DFT results

formula	symmetry	system	functional	remark	electron affinity (EA) [eV]
Tl2TiO3	Pnma	(100) surface, 18.9 Å film	DFT (r2SCAN)	-	2.61
HfZrSSe3	Cm	atomically thin sheet, 2-layer stack	HSE06@PBE	-	4.80
Sr2TeBr2	R-3m	sheet, 2 layers	DFT (r2SCAN)	-	2.79
Ag2GeSTe2 (010)	Cmc2_1	t_film = 10.9 Å	hybrid DFT (HSE06)	-	4.38
BaVS3 (110)	C222_1	t_film = 5.7 Å	hybrid DFT (HSE06)	-	2.76
ordered Mg0.2Cd0.8Se	-	film with its surfaces parallel to the (010) planes, ~9 Å slab cut parallel to {110} of the cubic parent structure, with Te occupying the outermost Se sites	PBEsol+D3	-	3.88
RbK2Bi	P-6m2	(11-20) surface, 12.4 Å film	hybrid DFT (HSE06)	-	2.21
Cu2HgIn2S5 (010)	Cm	t_film = 3.9 Å	DFT (r2SCAN)	-	4.01
YBr3	R-3	sheet, 4 layers	rVV10	-	3.72
WMo2Se3Te3	Cm	atomically thin sheet, layer number N = 1	HSE06+D3	doubtful	3.35
Pb2CdS3	Cmcm	(001) surface, 8.7 Å film	HSE12	-	3.04
Cd2HgTe3 (100)	Pmn2_1	t_film = 6.9 Å	DFT (PBEsol)	-	3.89
ZnSiSb2 (110)	I-42d	t_film = 12.8 Å	DFT-LDA	-	4.69
In3AlN3P (010)	Cm	t_film = 7.1 Å	HSEsol	-	3.88
LiInSi2O6	C2/c	(001) surface, 7.6 Å film	vdW-DF	-	4.44
ordered Ba0.5Sr0.5O (11-20)	P-6m2	t_film = 7.3 Å	hybrid DFT (HSE06)	-	1.03